We ran PBE on TiVO3 (R3c) (-2.4% biaxial strain in the (11-20) plane, other dimensions held) (remark: doubtful) and found that its energy relative to the unstrained cell is 6.538 meV/atom.
We ran PET-OMat-S (machine-learned potential) on β′-AgZn (Pm-3m) (+1% uniaxial strain along [111]) and found that its energy relative to the unstrained cell is 0.640 meV/atom and its uniaxial stress, positive in tension is 1.248 GPa.
We ran PET-MAD-S 1.6 (machine-learned potential) on Hf4AlN3 (P63/mmc) (+1.5% biaxial strain in the (0001) plane) and found that its energy relative to the unstrained cell is 5.960 meV/atom and its mean in-plane stress, positive in tension is 4.682 GPa.
When ordered K0.5Li0.5TaO3 (C2) (+2% biaxial strain in the (010) plane, other dimensions held) is calculated with SevenNet-0 (machine-learned potential), the energy relative to the unstrained cell is 5.319 meV/atom and the mean in-plane stress, positive in tension is 2.869 GPa.
When dipotassium telluride (K2Te) (Fm-3m) (+3.6% shear strain between [001] and [110]) is calculated with PBE, the energy relative to the unstrained cell is 1.223 meV/atom and the shear stress is 0.234 GPa.
We ran GFN1-xTB (tight binding) on CoNiSi4 (R-3m) (-1% biaxial strain in the (10-10) plane) and found that its energy relative to the unstrained cell is 0.658 meV/atom and its mean in-plane stress, positive in tension is -1.187 GPa.
When ordered Ba0.5Ca0.5TiO3 (P4mm) (+2% biaxial strain in the (001) plane, other dimensions held) is calculated with PBE, the energy relative to the unstrained cell is 9.911 meV/atom and the mean in-plane stress, positive in tension is 5.918 GPa.
When Ba3Sn2 (P43212) (-0.5% uniaxial strain along [001]) is calculated with PET-MAD-S 1.6 (machine-learned potential), the energy relative to the unstrained cell is 0.148 meV/atom and the uniaxial stress, positive in tension is -0.240 GPa.